First-principles data

Pd5Sb [Cmmm]
functional: r2SCAN
plasma frequency ω_p: 4.54 eV
root-mean-square Fermi velocity: 4.75 ×10⁵ m/s
ρλ: 12.5 ×10⁻¹⁶ Ω m²
lowest free-carrier plasma energy: 4.16 eV
maximum Drude plasma frequency: 4.99 eV
figure of merit ρλ along the optimal transport axis: 10.6 ×10⁻¹⁶ Ω m²

AlZn6Mn [P4/mmm]
functional: r2SCAN
Zn–Zn nearest-neighbor distance: 2.69 Å
d_NN(Mn–Zn): 2.71 Å
d_NN(Zn–Al): 2.73 Å

BaHfGe2O7 [C2]
functional: r2SCAN
stiffness coefficient c44: 81.5 GPa
stiffness coefficient c55: 76.3 GPa
stiffness coefficient c66: 43.4 GPa
stiffness coefficient c15: -1.7 GPa
stiffness coefficient c25: 38.7 GPa
stiffness coefficient c35: 20.0 GPa

ZrTi4Mn5 [P4/mmm]
functional: r2SCAN
color coordinate L*: 72
a* coordinate in CIELAB color space: 2
color parameter b*: -1
C*: 2